Compound & Symmetry & Case & Method & Result \\
\hline
ordered GeS$_{1.75}$Se$_{0.25}$ & P3m1 & - & PBE+D3(BJ) & computed band gap 0.00 eV \\
WZrGe2Si2 & Amm2 & - & PET-OMAD-S (machine-learned potential) & bulk modulus 156 GPa \\
Ti$_3$SeS$_2$ & P$\bar{6}$m2 & - & PET-OMat-S (machine-learned potential) & elastic constant C44 128.8 GPa; Poisson's ratio (Hill average) 0.205; longitudinal speed of sound in a polycrystal 7.032 km/s; transverse speed of sound in a polycrystal 4.282 km/s; elastic Debye temperature 562.5 K \\
In$_3$P$_2$Sb & Imm2 & - & PBE & energy of formation -0.17 eV/atom \\
CoNiPAs & Pmm2 & P = 4 GPa & LDA & computed band gap 0.00 eV \\
platinum sulfide (PtS$_2$) & P$\bar{3}$m1 & +1% [1$\bar{1}$00] uniaxial strain & GFN1-xTB (tight binding) & lowest optical phonon at the zone centre (negative if imaginary) 188.0 cm⁻¹ \\
zinc indium selenide (ZnIn$_2$Se$_4$) & Aem2 & under biaxial strain of +1.2% in the (001) plane & PBEsol & mean electron mass 0.10 m_e \\
MgZnO2 & R3m & - & revPBE & energy of formation -1.96 eV/atom \\